Computed values

monoclinic HfO$_{2}$ (space group #14) | PBE | theoretical band gap E$_{g}$: 4.1 eV; vs measured: band gap 5.8 eV (monoclinic)
TiVN$_{2}$ (space group #25), +1% biaxial strain parallel to (010) | LDA | theoretical band gap E$_{g}$: 0.0 eV
CuInBr$_{4}$ (space group #12), under 1.5 GPa | PBE+D3(BJ) | conduction-band effective mass: 0.35 m0
ZrSiC$_{2}$ (space group #156) | r2SCAN | conduction-band effective mass: 0.53 m0